Q: What does WC give for TaWN2 (P-3m1)?
A: The density of states N(E) averaged over approximately EF ± 0.4 eV is 0.360 states/eV per atom.

As measured, FeGe2 (I4/mcm) has an ordered moment of 1 μB (for Fe, 4.2 K, approximate).
Q: What does AM05 give for FeGe2 (iron digermanide) (P4/mmm, no. 123) (spins ferromagnetic)?
A: The density of states N(E) averaged over approximately EF ± 0.4 eV is 0.578 states/eV per atom, the DOS spin polarization near EF is 12.09 % and the maximum spin magnetic moment on a single atom is 0.153 Bohr magnetons.

Q: What does HSE12s give for ZrNbSe3Te (Pm, no. 6) (-3% biaxial strain in the (001) plane)?
A: The density of states N(E) averaged over approximately EF ± 0.4 eV is 0.389 states/eV per atom.

Q: What does r²SCAN give for Mn5Ni7 (Cmmm)?
A: The density of states N(E) averaged over approximately EF ± 0.4 eV is 0.639 states/eV per atom, the DOS spin polarization near EF is -48.24 %, the GH is 59.68 GPa, the Hill-averaged Young's modulus is 158.2 GPa, the maximum spin magnetic moment on a single atom is 3.742 Bohr magnetons and the Poisson's ratio (Hill) is 0.325.

Task: estimate the BEEF-vdW result for Ti6Co4Si3Ge3 (Amm2, no. 38).
Answer: density of states N(E) averaged over approximately EF ± 0.4 eV 0.825 states/eV per atom

Task: estimate the GGA-PBEsol result for W2Mo4AlGa (P-1) (P-1 order).
Answer: density of states N(E) averaged over approximately EF ± 0.4 eV 0.432 states/eV per atom and relative energy vs. Pmmm ordering -0.573 meV/atom

Q: What does AM05 give for Li2GaMnSe4 (P2/m, no. 10) (spins ferromagnetic)?
A: The density of states N(E) averaged over approximately EF ± 0.4 eV is 0.296 states/eV per atom, the DOS spin polarization near EF is 27.23 % and the maximum spin magnetic moment on a single atom is 3.490 Bohr magnetons.

Q: What does r2SCAN+D3(BJ) give for HfTiTe4 (P2/m, no. 10)?
A: The density of states N(E) averaged over approximately EF ± 0.4 eV is 0.381 states/eV per atom.

Task: estimate the r²SCAN result for Zr8Ir5RhFe2 (Cm, no. 8).
Answer: density of states N(E) averaged over approximately EF ± 0.4 eV 0.698 states/eV per atom

Q: What does r2SCAN-L give for NbCrW4CN5 (Pm, no. 6)?
A: The density of states N(E) averaged over approximately EF ± 0.4 eV is 0.335 states/eV per atom, the DOS spin polarization near EF is 18.99 % and the maximum spin magnetic moment on a single atom is 2.437 Bohr magnetons.

Q: What does optPBE-vdW give for Zr2NbW8 (C2/m) (at 6 GPa)?
A: The density of states N(E) averaged over approximately EF ± 0.4 eV is 0.637 states/eV per atom.

Q: What does HSEsol give for Zr4S5Se2Te (P3m1, no. 156) (at 8 GPa) (remark: doubtful: the average over energy may be far from the value at the Fermi level itself, and can even change the other way)?
A: The density of states N(E) averaged over approximately EF ± 0.4 eV is 0.240 states/eV per atom.

Q: What does HSE give for Sc4AsTeSeS (Imma, no. 74) (Imma order with 100% unlike pairs)?
A: The density of states N(E) averaged over approximately EF ± 0.4 eV is 0.352 states/eV per atom.

Task: estimate the GGA-PBEsol result for IrPtNi4Al6 (I4mm, no. 107).
Answer: density of states N(E) averaged over approximately EF ± 0.4 eV 0.431 states/eV per atom, GH 63.53 GPa, Hill-averaged Young's modulus 171.3 GPa, stiffness matrix element C11 317.1 GPa, stiffness matrix element C12 78.14 GPa and stiffness matrix element C13 166.1 GPa

Task: estimate the DFT-LDA result for C12H8N2Te4 (P-1, no. 2) (at 1 GPa).
Answer: density of states N(E) averaged over approximately EF ± 0.4 eV 0.094 states/eV per atom

Q: What does r²SCAN give for Ta2MoPd9 (P4/mmm, no. 123) (+3.6% biaxial strain in the (001) plane)?
A: The density of states N(E) averaged over approximately EF ± 0.4 eV is 0.677 states/eV per atom, the DOS spin polarization near EF is 37.22 % and the maximum spin magnetic moment on a single atom is 2.646 Bohr magnetons.